DFT results

We ran r2SCAN+rVV10 with HSE06 band edges on the osmium(10-10)/ML antimony telluride junction (remark: the sheet didn't stay whole; this method failed a lab check: a barrier's change between two contacts, against spectra) and found that its electron Schottky barrier is 0.021 eV and its hole Schottky barrier is 0.713 eV.
We ran r2SCAN with HSE06 band edges on the germanium(110)–niobium nitride interface (remark: this method failed its lab check) and found that its electron Schottky barrier is 0.70 eV and its hole Schottky barrier is -0.05 eV.
We ran r2SCAN with HSE06 band edges on the germanium(111)–PdCu interface (remark: this method failed its lab check) and found that its electron Schottky barrier is 0.63 eV and its hole Schottky barrier is 0.02 eV.
When TaPt2 on diamond(001) is calculated with r2SCAN with HSE06 band edges (remark: this method failed its lab check), the electron Schottky barrier is 4.18 eV and the hole Schottky barrier is 1.12 eV.
When the copper(111)/Si-terminated lanthanum oxyorthosilicate (010) interface is calculated with r2SCAN+rVV10 with HSE06 band edges, the electron Schottky barrier is 2.28 eV.
When the silicon(110)–titanium monosilicide interface, with interfacial P is calculated with r2SCAN with HSE06 band edges (remark: this method failed its lab check), the electron Schottky barrier is 0.38 eV and the hole Schottky barrier is 0.74 eV.
When the boron phosphide (001)–palladium monosilicide interface is calculated with r2SCAN with HSE06 band edges (remark: this method failed a lab check: a barrier's change between two contacts on one III–V crystal; this method failed a lab check: a barrier's change between two nitrides or other such compounds on Si or Ge), the electron Schottky barrier is 1.16 eV and the hole Schottky barrier is 0.79 eV.
When the zinc oxide (10-10)–lanthanum dicarbide interface is calculated with r2SCAN with HSE06 band edges (remark: this method failed its lab check), the electron Schottky barrier is -0.13 eV and the hole Schottky barrier is 2.63 eV.
We ran r2SCAN+rVV10 with HSE06 band edges on Cmcm BaPd(010) on R-3m BaSiF6(10-10) (remark: this method failed a lab check: a barrier's change between two metals on one substrate) and found that its electron Schottky barrier is 1.84 eV and its hole Schottky barrier is 8.48 eV.
We ran r2SCAN with HSE06 band edges on the Cd$_2$SeTe(001)–vanadium diboride interface (remark: this method failed its lab check) and found that its electron Schottky barrier is -0.12 eV and its hole Schottky barrier is 1.22 eV.
When Im-3m lithium(100) on top of I4$_1$/a SrZnF$_4$(001) is calculated with r2SCAN+rVV10 with HSE06 band edges (remark: this method failed a lab check: a barrier's change between two metals on one substrate), the electron Schottky barrier is 1.38 eV and the hole Schottky barrier is 6.27 eV.
When Pm-3m PrMg(110) on top of Pbam Bi$_2$Al$_4$O$_9$(010) is calculated with r2SCAN+rVV10 with HSE06 band edges (remark: this method failed a lab check: a barrier's change between two metals on one substrate; 4f levels left out), the electron Schottky barrier is -0.17 eV and the hole Schottky barrier is 4.02 eV.
When CoSi$_2$/Si(001) contact with a half-occupied Co interface layer and B dopant atoms on interfacial Si sites (1.69×10¹⁴ atoms/cm²) is calculated with HSE06 (remark: another sort of site lies lower; the Fermi level reaches a band edge; an idealized interface; the same calculation in r2SCAN failed its lab check), the n-type SBH is 1.16 eV and the Schottky barrier height to p-type material, φ$_{Bp}$ is 0.00 eV.
When Fm-3m tantalum carbide (100) on top of I-4 boron phosphate (100) is calculated with r2SCAN+rVV10 with HSE06 band edges (remark: this method failed a lab check: a barrier's change between two metals on one substrate), the electron Schottky barrier is 1.21 eV and the hole Schottky barrier is 8.43 eV.
We ran r2SCAN+rVV10 with HSE06 band edges on the purple plague (111)/ML phosphorene junction (remark: the sheet didn't stay whole; this method failed a lab check: a barrier's change between two contacts, against spectra) and found that its electron Schottky barrier is 0.448 eV and its hole Schottky barrier is 1.069 eV.
We ran r2SCAN+rVV10 with HSE06 band edges on P-6m2 WC(11-20) on I4/mcm Ba3SiO5(110) (remark: this method failed a lab check: a barrier's change between two metals on one substrate) and found that its electron Schottky barrier is 1.98 eV and its hole Schottky barrier is 2.96 eV.
We ran r2SCAN+rVV10 with HSE06 band edges on the thallium(10-10)/ML tin selenide junction (remark: this method failed a lab check: a barrier's change between two contacts, against spectra) and found that its electron Schottky barrier is 0.503 eV and its hole Schottky barrier is 1.043 eV.
We ran r2SCAN with HSE06 band edges on the cadmium telluride (110)–NiGa interface (remark: this method failed a lab check: a barrier's change between two contacts on one III–V crystal; this method failed a lab check: a barrier's change between two nitrides or other such compounds on Si or Ge) and found that its electron Schottky barrier is 0.22 eV and its hole Schottky barrier is 1.02 eV.
We ran r2SCAN with HSE06 band edges on the β-Ga$_2$O$_3$(100)–tungsten digermanide interface (remark: this method failed its lab check) and found that its electron Schottky barrier is 1.65 eV and its hole Schottky barrier is 2.53 eV.
When Pm-3m ThTe(110) on I-42d MgGeAs2(100) is calculated with r2SCAN+rVV10 with HSE06 band edges (remark: this method failed a lab check: a barrier's change between two metals on one substrate), the electron Schottky barrier is 0.90 eV and the hole Schottky barrier is 0.62 eV.
When the SiGe(001)–AuPb$_3$ interface is calculated with r2SCAN with HSE06 band edges (remark: this method failed its lab check), the electron Schottky barrier is 0.83 eV and the hole Schottky barrier is 0.21 eV.
We ran r2SCAN+rVV10 with HSE06 band edges on P6$_3$/mmc Ti$_2$InN(0001) on top of P-42$_1$m barium tritelluride (100) (remark: this method failed a lab check: a barrier's change between two metals on one substrate) and found that its electron Schottky barrier is 1.07 eV and its hole Schottky barrier is 0.31 eV.
When Im-3m chromium(110) on top of P-4m2 AlInP$_2$(100) [zincblende (110)] is calculated with r2SCAN+rVV10 with HSE06 band edges (remark: this method failed a lab check: a barrier's change between two metals on one substrate), the electron Schottky barrier is 0.54 eV and the hole Schottky barrier is 1.65 eV.
We ran r2SCAN+rVV10 with HSE06 band edges on C2/m CuAl(10-1) on top of P2$_1$/m hafnium triselenide (001) (remark: this method failed a lab check: a barrier's change between two metals on one substrate) and found that its electron Schottky barrier is 0.14 eV and its hole Schottky barrier is 0.69 eV.